First-principles data

VCu8 (I4/mmm) | HISS (remark: not the ground state) | D(E) averaged from about 0.2 eV below to about 0.2 eV above EF: 0.248 states/eV per atom | spin polarisation near the Fermi level: -3.07 % | highest spin moment of any atom: 2.433 Bohr magnetons
TlGeP (P3m1) | rSCAN | formation energy from the elements: 0.1 eV per atom
C2F3N (Cmc21), at 3 GPa | r2SCAN+D3(BJ) (remark: doubtful) | hole effective mass mh* harmonically averaged over directions: 6.385 m₀
CaScAu2Ge2 (P-3m1) | r²SCAN | D(E) averaged from about 0.2 eV below to about 0.2 eV above EF: 0.437 states/eV per atom
RbNaBa2P2 (P-4m2) | PBEsol | hole effective mass mh* harmonically averaged over directions: 1.135 m₀ | modulus of rigidity (Hill average): 10.43 GPa | Hill Young's modulus EH: 27.73 GPa | second-order elastic constant C11: 42.05 GPa | second-order elastic constant C12: 25.48 GPa
FeZn3O4 (Amm2), collinear up-up-down state | LDA | D(E) averaged from about 0.4 eV below to about 0.4 eV above EF: 0.394 states/eV per atom | spin polarisation near the Fermi level: -27.58 % | highest spin moment of any atom: 3.476 Bohr magnetons | energy difference E − E(ferromagnetic start): 2.648 meV per Fe atom
LuCuO2 (R-3m) | rVV10 | computed E_gap: 2.5 eV
GdHfN2 (R-3m) | PBEsol | magnetization M: 1.7 μB per atom
CuGa4MnSe8 (R3m), +4.5% biaxial strain in the (0001) plane, other dimensions held | SevenNet-0 (machine-learned potential) | elastic strain energy: 37.44 meV per atom | mean in-plane stress (negative in compression): 5.544 GPa
V2Pd3Zn (P4/mmm) | PET-OMat-S (machine-learned potential) (remark: without LO-TO splitting) | top zone-centre optical mode: 265 cm-1
Ba3Sc2Bi4 (C2/m), +1.5% biaxial strain in the (100) plane, other dimensions held | r²SCAN | effective mass of electrons: 1.13 m₀
ZrTi2Pt3Si3 (P3m1), +2% biaxial strain parallel to (0001), zero out-of-plane strain | HSE06 | computed minimum direct energy gap: 2.182 eV | hole effective mass mh* harmonically averaged over directions: 0.593 m₀ | elastic strain energy: 16.92 meV per atom | mean in-plane stress (negative in compression): 7.700 GPa